First-principles data

Within r²SCAN+U, V3OF5 in C2/m is found to have a mean Bader charge (V) of 1.75 e, a mean Bader charge (O) of -1.24 e and a mean Bader charge (F) of -0.80 e.
KPb2Cl6 in P4_2/mnm was studied in r²SCAN+rVV10, where its mean Bader charge (K) equals 0.86 e, its mean Bader charge (Pb) equals 1.43 e and its mean Bader charge (Cl) equals -0.62 e.
Within r²SCAN+rVV10, TlInSn2Cl8 in P-1 is found to have a mean Bader charge (Tl) of 0.78 e, a mean Bader charge (In) of 1.73 e, a mean Bader charge (Sn) of 1.35 e and a mean Bader charge (Cl) of -0.65 e.
Within r²SCAN+U+rVV10, TlAgMnBr4 in P2_1/m is found to have a mean Bader charge (Tl) of 0.73 e, a mean Bader charge (Ag) of 0.50 e, a mean Bader charge (Mn) of 1.29 e and a mean Bader charge (Br) of -0.63 e.
NiCu2 in C2/m was studied in r2SCAN, where its mean Bader charge (Ni) equals -0.05 e and its mean Bader charge (Cu) equals 0.03 e.
Within r2SCAN, Rb3AgHg2F9 in P-3m1 is found to have a mean Bader charge (Rb) of 0.92 e, a mean Bader charge (Ag) of 1.19 e, a mean Bader charge (Hg) of 1.33 e and a mean Bader charge (F) of -0.73 e.
Within r2SCAN, BaPd2SnS4 in I-42m is found to have a mean Bader charge (Ba) of 1.50 e, a mean Bader charge (Pd) of 0.21 e, a mean Bader charge (Sn) of 1.45 e and a mean Bader charge (S) of -0.85 e.
Be4B6O12S in I-43m was studied in r2SCAN, where its mean Bader charge (Be) equals 1.75 e, its mean Bader charge (B) equals 2.44 e, its mean Bader charge (O) equals -1.67 e and its mean Bader charge (S) equals -1.64 e.
Within r2SCAN, La4PdAu in P4/mcc is found to have a mean Bader charge (La) of 0.78 e, a mean Bader charge (Pd) of -1.53 e and a mean Bader charge (Au) of -1.57 e.
ZnTi2(PO4)3 in R-3c was studied in r²SCAN+U, where its mean Bader charge (Zn) equals 1.48 e, its mean Bader charge (Ti) equals 2.34 e, its mean Bader charge (P) equals 3.90 e and its mean Bader charge (O) equals -1.49 e.
Within r2SCAN, SrCu9Si4 in I4/mcm is found to have a mean Bader charge (Sr) of 1.39 e, a mean Bader charge (Cu) of -0.12 e and a mean Bader charge (Si) of -0.07 e.
EuAlH5 in P2_12_12_1 was studied in r2SCAN, where its mean Bader charge (Eu) equals 1.49 e, its mean Bader charge (Al) equals 2.35 e and its mean Bader charge (H) equals -0.77 e.
Within r²SCAN+rVV10, PdAu2Bi2Sb2 in C2/m is found to have a mean Bader charge (Pd) of -0.46 e, a mean Bader charge (Au) of -0.54 e, a mean Bader charge (Bi) of 0.46 e and a mean Bader charge (Sb) of 0.31 e.
Within r2SCAN, Y2Ir3Pd2B4 in Fmmm is found to have a mean Bader charge (Y) of 1.77 e, a mean Bader charge (Ir) of -1.01 e, a mean Bader charge (Pd) of -0.22 e and a mean Bader charge (B) of -0.02 e.
Within r²SCAN+U, WO(AsO4) in C2/c is found to have a mean Bader charge (W) of 3.00 e, a mean Bader charge (As) of 2.89 e and a mean Bader charge (O) of -1.18 e.
Within r²SCAN+rVV10, C8H12N8O5 in P-1 is found to have a mean Bader charge (C) of 1.37 e, a mean Bader charge (H) of 0.50 e, a mean Bader charge (O) of -1.26 e and a mean Bader charge (N) of -1.33 e.
Sc2O(TeO3)2 in C2/c was studied in r2SCAN, where its mean Bader charge (Sc) equals 2.13 e, its mean Bader charge (Te) equals 2.36 e and its mean Bader charge (O) equals -1.28 e.
Within r²SCAN+U, Ni3TiSn2(PO4)6 in R3 is found to have a mean Bader charge (Ni) of 1.45 e, a mean Bader charge (Ti) of 2.45 e, a mean Bader charge (Sn) of 2.68 e, a mean Bader charge (P) of 3.89 e and a mean Bader charge (O) of -1.48 e.
Fr2RuF6 in P-3m1 was studied in r2SCAN, where its mean Bader charge (Fr) equals 0.96 e, its mean Bader charge (Ru) equals 2.19 e and its mean Bader charge (F) equals -0.68 e.
Within r²SCAN+rVV10, Rb2KTaSe4 in I-42m is found to have a mean Bader charge (Rb) of 0.81 e, a mean Bader charge (K) of 0.82 e, a mean Bader charge (Ta) of 1.86 e and a mean Bader charge (Se) of -1.07 e.
V2MoSe4S2 in P3m1 was studied in r²SCAN+rVV10, where its mean Bader charge (V) equals 1.34 e, its mean Bader charge (Mo) equals 1.35 e, its mean Bader charge (Se) equals -0.67 e and its mean Bader charge (S) equals -0.68 e.
Within r2SCAN, HgThV2O8 in I-4m2 is found to have a mean Bader charge (Hg) of 1.28 e, a mean Bader charge (Th) of 2.89 e, a mean Bader charge (V) of 2.27 e and a mean Bader charge (O) of -1.09 e.
LaAgAl2 in Cmcm was studied in r2SCAN, where its mean Bader charge (La) equals 1.47 e, its mean Bader charge (Ag) equals -2.11 e and its mean Bader charge (Al) equals 0.32 e.
CaScFe2Si2C in Cm was studied in r2SCAN, where its mean Bader charge (Ca) equals 1.36 e, its mean Bader charge (Sc) equals 1.65 e, its mean Bader charge (Fe) equals -0.22 e, its mean Bader charge (Si) equals -0.59 e and its mean Bader charge (C) equals -1.39 e.